We ran DFT-r2SCAN on a complex of a silicon dopant on an aluminum site and the hydrogen interstitial in alpha-aluminum(III) oxide (R-3c) (charge state 0) and found that its Bader charge of O (mean over 2 atoms 1.9 Å from the defect's centre) is -1.67 e, its Bader charge of O (one atom 2.1 Å from the defect's centre) is -1.64 e, its Bader charge of O (one atom 2.2 Å from the defect's centre) is -1.67 e, its Bader charge of O (one atom 2.3 Å from the defect's centre) is -1.67 e, its Bader charge of O (one atom 2.4 Å from the defect's centre) is -1.67 e and its Bader charge of O (mean over 2 atoms 2.9 Å from the defect's centre) is -1.67 e.

We ran DFT-r2SCAN on a copper dopant on a hafnium site in ordered Hf0.5Zr0.5O2 (Pc) (polar orthorhombic phase, Hf and Zr in alternate (001) planes, charge -3, atom: O with 1 Hf at 1.98 Å, 1 Zr at 2.05 Å and 1 Cu at 2.11 Å, 2.1 Å from the defect) and found that its Bader charge of O (ground state) is -1.28 e and its change in the Bader charge of O (from the perfect crystal) is 0.05 e.